Computed values

Q: What does r2SCAN+rVV10 give for a full inhibitor layer of pivalic acid (bound by tBuCOOH + OH* → C5H9O2* + H2O) on a-SiO₂ with an OH site density of 4.1 sites/nm² (1.45 nm² supercell, coverage of 2.8 molecules/nm²) (remark: this method missed its lab check on layers' densities and losses; one patch of a glass that a learned potential made; the slab has a lower form)?
A: The mean reaction energy per molecule is -0.04 eV and the reaction energy of putting back the most weakly held molecule is 0.03 eV.